DFT results

Calculations on a N-on-O substitution (NO) (site 4 of 6) in CdMg₃O₆Zn₂ (P3m1, #156) (1 out of 18) with GGA-PBE yield a lattice parameter a of 3.336 Å, a length of lattice vector c of 16.13 Å, a mean distance between the dopant and its 4 nearest neighbours of 2.023 Å and a relative change in volume per atom of -0.328 %. Calculations on a Zn-on-Ag substitution (ZnAg) in rock-salt AgCl (Fm3̄m, #225) (1 out of 16) with LDA yield a lattice parameter a of 5.358 Å, a mean distance between the dopant and its 6 nearest neighbours of 2.480 Å and a relative change in volume per atom of 0.247 %. With PBE+D3(BJ), we obtain for a Zn-on-Ga substitution (ZnGa) (site 2 of 3) in Ga₃InSe₄ (P3m1, #156) (1 out of 12) a lattice parameter a of 3.856 Å, a length of lattice vector c of 15.75 Å, a mean distance between the dopant and its 4 nearest neighbours of 2.453 Å and a relative change in volume per atom of -0.993 %. With r²SCAN, we obtain for a Ba-on-La substitution (BaLa) in ClLaTe (P4/nmm, #129) (12.5% Ba substitution) a lattice parameter a of 4.585 Å, a length of lattice vector c of 8.363 Å, a mean distance between the dopant and its 9 nearest neighbours of 3.337 Å and a relative change in volume per atom of 1.805 %. Calculations on S substituting for N in Zr2N (P42/mnm) (1 in 8) with r²SCAN yield a lattice parameter a of 5.476 Å, a length of lattice vector c of 3.346 Å, a mean distance between the dopant and its 6 nearest neighbours of 2.444 Å and a relative change in volume per atom of 3.547 %. With GGA-PBEsol, we obtain for an O-on-N substitution (O(N)) in CNVW (R3m, #160) (25% O substitution) a lattice parameter a of 3.017 Å, a length of lattice vector c of 14.85 Å, a mean distance between the dopant and its 6 nearest neighbours of 2.277 Å and a relative change in volume per atom of 1.337 %. Calculations on Hf2Nb3 (Fmmm) with GGA-PBE yield a lattice parameter a of 3.384 Å, a cell parameter along the b axis of 4.932 Å, a length of lattice vector c of 23.58 Å, a mass per unit volume of 10.73 g/cm³, an average distance from each atom to its closest neighbor of 2.835 Å and a separation of the closest pair of atoms of 2.706 Å. Calculations on a Cu-on-Ni substitution (CuNi) (site 1 of 2) in CoNi₃Si₈ (Pmmm, #47) (1 out of 6) with GGA-PBE yield a lattice parameter a of 3.852 Å, a cell parameter along the b axis of 5.432 Å, a length of lattice vector c of 7.686 Å, a mean distance between the dopant and its 8 nearest neighbours of 2.405 Å and a relative change in volume per atom of 1.732 %. Calculations on a Pb-on-Sc substitution (PbSc) in AlIn₂O₆Sc (R3, #146) (1 out of 4) with GGA-PBEsol yield a lattice parameter a of 5.325 Å, a length of lattice vector c of 14.04 Å, a mean distance between the dopant and its 6 nearest neighbours of 2.303 Å and a relative change in volume per atom of 1.725 %. Calculations on In substituting for Zn in Zn4SeS3 (P-43m) (1 in 16) with r²SCAN yield a lattice parameter a of 5.502 Å, a mean distance between the dopant and its 4 nearest neighbours of 2.634 Å and a relative change in volume per atom of 2.454 %. With GGA-PBEsol, we obtain for a Li-on-Ge substitution (LiGe) in GeMgN₄Pb₂ (I4̄, #82) (1 out of 4) a lattice parameter a of 5.011 Å, a length of lattice vector c of 9.597 Å, a mean distance between the dopant and its 4 nearest neighbours of 2.076 Å and a relative change in volume per atom of -0.943 %. With GGA-PBE, we obtain for Te substituting for Se (site 3 of 3) in a sheet of Hf2SnS3Se3 (1 in 9) a lattice parameter a of 3.748 Å, a cell parameter along the b axis of 19.50 Å, a thickness t measured between outermost atomic centres of 3.553 Å, a mean distance between the dopant and its 3 nearest neighbours of 2.921 Å and an areal strain based on area per atom of 0.704 %.